The substitutional Al-S pair (both on Ru sites) in hexagonal Ru [P63/mmc, hexagonal] (96-site supercell) was studied in r2SCAN, where its distance between the aluminum and sulfur atoms in the most energetically favorable arrangement found equals 3.02 angstrom.